Q: What does r2SCANh give for orthorhombic KFePdF₆ (space group Pmna)?
A: The theoretical energy gap is 2.42 eV.

Task: estimate the GGA-PBE result for Y3Cu3Sb4 (space group I-43d).
Answer: crystal density 7.08 g/cm³, signed distance to the hull of all other phases (positive above) -19 meV per atom and cohesive energy (E_coh) 4.13 eV/atom

Q: What does r²SCAN give for monoclinic NaPF₆ (sodium hexafluorophosphate) (space group P2₁/c)?
A: The ΔEf is -2.96 eV/atom.

Task: estimate the HSEsol result for monoclinic CsBeAs (space group C2/m).
Answer: cell volume per atom 28.1 Å^3/atom